Calculated properties

| compound | symmetry | case | functional | result |
|---|---|---|---|---|
| cubic Mn | Pm-3n | - | PBEsol | density of states within about 0.2 eV of the Fermi energy 1.688 states/eV per atom |
| hexagonal Zr6FeBi2 | P-62m | - | HSE06 | density of states within about 0.2 eV of the Fermi energy 0.505 states/eV per atom |
| orthorhombic ZrCrSi4C6 | Pmm2 | under uniaxial strain of -2% in the [001] direction | PET-OMat-S (machine-learned potential) | strain energy per atom 3.054 meV per atom; uniaxial stress (tension positive) -4.248 GPa |
| IrRu | P-3m1 | - | PBEsol | density of states within about 0.2 eV of the Fermi energy 0.957 states/eV per atom; modulus of rigidity (Hill average) 174.6 GPa; isotropic Young's modulus in the Voigt–Reuss–Hill (VRH) scheme 452.3 GPa; second-order elastic constant C11 653.8 GPa; second-order elastic constant C12 220.2 GPa; second-order elastic constant C13 216.1 GPa |
| FeMo4CoAl6 | Amm2 | - | HSE06 | density of states within about 0.4 eV of the Fermi energy 0.418 states/eV per atom |
| monoclinic NbCr3C2N2 | C2/m | - | PET-OMat-S (machine-learned potential) | lowest zone-centre optic mode frequency (negative when imaginary) 154.8 cm⁻¹ |
| trigonal Zr3Ti3CN2 | P31m | - | PBEsol | formation energy from the elements -1.08 eV atom⁻¹ |
| ZrCrIr6 | P4/mmm | - | r2SCAN+SOC | magnetic moment per atom 0.17 μB/atom |
| tetragonal AgIn4 | I41/a | - | PBEsol | theoretical Eg 0.00 eV |
| tetragonal LuCoGe3 | I4mm | - | LDA (VWN) | density of states within about 0.2 eV of the Fermi energy 0.293 states/eV per atom |
| rhombohedral Ti3CrB4 | R-3m | - | r²SCAN | lattice constant a 3.129 Å; lattice parameter c 30.61 Å; crystallographic density Dx 4.585 g cm⁻³; mean NN distance 2.192 Å |
| tetragonal CuIn2S4 | I-4 | - | MACE-MPA-0 (machine-learned potential) | lowest zone-centre optic mode frequency (negative when imaginary) 73.78 cm⁻¹ |